Simulation summary

compound, case, theory, remark, result
C on O's site with added H near the interface of amorphous SiO2 on β-Ga2O3(-201), 3.2 Å into the β-Ga2O3 from interface 1, HSE06 hybrid DFT, one site in one model; a metastable level; the passivant doesn't stay bonded at the defect; includes a wider rearrangement of the stack; an unsure charge correction; its depth differs with its charge; this method missed its lab check, charge transition level (CTL) +7/+5 with the β-Ga₂O₃ VBM set to zero 3.35 eV
N on O's site near the interface of amorphous Al2O3 on β-Ga2O3(-201), 1.1 Å into the β-Ga2O3 from interface 1, HISS, one site in one model; the same calculation in HSE06 missed its lab check, charge transition level (CTL) +1/0 with the β-Ga₂O₃ VBM set to zero 2.17 eV; charge transition level (CTL) 0/-1 with the β-Ga₂O₃ VBM set to zero 3.73 eV